Calculated properties

HfCl4 adsorbed on AlN(0001) with 75% of the surface Al atoms bearing NH2 and 25% bearing NH3 (1.00 nm² of surface per supercell) was studied in optB88-vdW//r²SCAN+rVV10 (remark: not checked against measurements; the polar slab has an unscreened field), where its energy of molecular adsorption, with negative values meaning bound equals -1.54 eV.
Within DFT (PBEsol), a single W adatom on Ru(0001) with 0.25 ML In substituted into the top layer (remark: not checked against measurements; the added element's arrangement is assumed) is found to have an E_a for hopping along the fast-diffusion direction of 2.343 eV and an exchange diffusion barrier with a surface atom of 2.517 eV.
gaseous GeMe2(acac) (name: (acetylacetonato)dimethylgermanium) was studied in ωB97M-V//ωB97X-D3(BJ) (remark: not checked against measurements), where its IE_ad equals 5.06 eV.
Within r²SCAN+rVV10, acetic acid adsorbed on α-quartz SiO2(0001) with 9.7 geminal silanols per nm² (coverage 0.70 per nm², intact) is found to have a deformation energy of the substrate of 0.64 eV, a deformation energy of the adsorbate of 0.11 eV, an adsorbate-slab interaction energy, excluding deformation energies of -1.48 eV and a nonlocal correlation contribution to the adsorption energy (dispersion) of -0.19 eV.
the reaction Mo(EtCp)2* + O* → Mo(cyclo[C(CH2CH2)CHCHCHCH])(EtCp)* + OH* on Mo(110) was studied in r²SCAN+rVV10//rev-vdW-DF2 (remark: the same calculation in rev-vdW-DF2 missed its lab check), where its activation energy relative to the separately adsorbed reactants equals 1.53 eV.
Within PBEsol ΔSCF on r²SCAN+rVV10 geometries, a Hf atom (bonded to 4 F, and to 3 O of the surface) of intact adsorbed HfF4 on hydroxylated α-Al2O3(0001) surface with 15.3 bridging OH groups per nm² (surface concentration Γ = 0.73 nm⁻²) (remark: its lab check passed, but had no case like this; its calibration, in a metal, may not carry over; less sure for a transition metal in a compound) is found to have a Hf 4f7/2 binding energy (referenced to the vacuum level of the adsorbate-free surface, calibrated to one measured line) of 20.45 eV.
Within DFT (PBEsol), HfO2:Mg (6.25 cat%) in the monoclinic P21/c phase with compensating V_O on 3.12% of sites (stress-free, Hf30Mg2O62 SQS supercell, one configuration) (remark: not checked against measurements) is found to have an E − E_Pca2_1 of -60.7 meV per formula unit.
Within PW6B95-D3(BJ)//ωB97X-D3(BJ), the reactant complex of the gas-phase abstraction Ga(C2H5)3 + H → Ga(CH3CH)(C2H5)2 + H2 (doublet) (remark: not checked against measurements) is found to have an enthalpy change from the free reactants at 298 K of -78.8 kJ mol⁻¹.